Calculated properties

crystal  symmetry  system  method  energy of a vacancy of the most electronegative element with the RPA's correction [eV]
rock-salt VC  Fm-3m  neutral C vacancy  r2SCAN with the RPA's correction  -0.48